With hybrid DFT (HSE06), we obtain for holes trapped by the film itself in Sc–O glass (40 at.% Sc and 60 at.% O) (remark: this method failed its lab check; a learned potential made the glass) a CTL standard deviation across sites, (+2/+1), relative to E_VBM of 0.27 eV, a CTL standard deviation across sites, (+1/0), relative to E_VBM of 0.07 eV and a CTL standard deviation across sites, (+2/0), relative to E_VBM of 0.16 eV.